Computed values

According to DD-PBE0 on HSE06 geometries, a defect pair of Zn incorporated on the Al sublattice and Be incorporated on the Al sublattice (Zn_Al–Be_Al) in w-aluminum nitride (charge +1, spin 3/2, about Cs symmetry, nucleus: Al with 4 N at 1.87 to 1.89 Å, 1.89 Å from the atom with the most spin) (remark: a lower, rearranged state exists; a state with opposed spins is lower; the ground state is unsure) has a ²⁷Al quadrupolar coupling constant of 4.16 MHz and an atomic spin population (Voronoi partitioning) of -0.002 electrons.